Compound & System & Theory & Theoretical band gap E$_g$ [eV] & measured \\
\hline
(10$\bar{1}$0)-oriented h-magnesia surface & 15.1 Å thick film & HSE06@PBE & 4.7 & bulk MgO (Fm-3m): band gap 7.83 eV \\
(0 0 1)-oriented B31 nickel monosilicide surface & 8.4 Å thick film & WC & 0.0 & bulk NiSi (Pnma): band gap 0 eV (metallic, no gap) \\